Calculated properties

compound	system	theory	remark	isotropic hyperfine parameter a for ²⁷Al [MHz]	b(²⁷Al) = (A<sub>∥</sub> − A<sub>iso</sub>)/2 [MHz]
alpha-Al<sub>2</sub>O<sub>3</sub>	yttrium substituting for aluminum, charge +1, spin 1/2, about C1 symmetry, nucleus: Al with 5 O at 1.79 to 2.00 Å, 2.34 Å from the atom with the most spin	DD-PBE0 on HSE06 geometries	the isotropic part lacks core polarization	-18.0	0.37